[r2SCAN+rVV10] α-cristobalite SiO2 (101) with a trimethylsiloxy grafting density of 2.4 nm⁻² and a surface OH density of 2.4 nm⁻², C atom (in C6H10; bonded to 2 C, and to Si of the surface) of reacted 3-hexyne (turned into C7H13 (with CH3 from the slab, on Si)), areal coverage of 0.61 per square nanometer (remark: one of several forms of this termination; other products may be lower): minimum C–C bond length = 1.35 Å, maximum C–C bond length = 1.52 Å, length of the C-Si bond to the substrate = 1.87 Å, height h above the top non-H atom of the adsorbate-free slab = 0.2 Å